| formula | symmetry | system | theory | result |
|---|---|---|---|---|
| SrScP | P4/nmm | (100) surface, 10.4 Å thin film | r2SCAN | mean distance to the nearest neighbour 2.802 Å; distance between the film's outermost nuclei 8.898 Å; shortest distance between two atoms 2.561 Å |
| Nb₃Ir | Pm3̄n | Pt_{Ir} center, 1 in every 8 substituted | PBEsol | density of states within about 0.4 eV of the Fermi level 0.793 states/eV per atom |